Computed values

Within G0W0+BSE, a sheet of PbFI (+2% uniaxial strain in its plane, at right angles to a shortest lattice vector) is found to have an Eb (lowest direct exciton) of 0.725 eV and a lowest bright exciton energy of 3.720 eV.